Computed values

According to DFT (PBEsol), hexagonal ScKO2 [P6_3/mmc, no. 194] (remark: without LO-TO splitting) has a highest zone-center phonon frequency of 596 cm-1.

According to PET-OMat-S (machine-learned potential), cubic Co4AgNb [F-43m, no. 216] (remark: without LO-TO splitting) has a highest zone-center phonon frequency of 340 cm-1.

At the HSE06 hybrid DFT level, tetragonal AlIr2ZrY [I-4m2, no. 119] (+2.4% [001] uniaxial strain) (remark: without LO-TO splitting) shows a highest zone-center phonon frequency of 351 cm-1.

At the HSE06 hybrid DFT level, orthorhombic CoLuC2 [Amm2, no. 38] (strained +0.75% in shear between [001] and [010]) (remark: doubtful: the differences between the cells may be largely numerical noise or rounding; without LO-TO splitting) shows a highest zone-center phonon frequency of 1384 cm-1.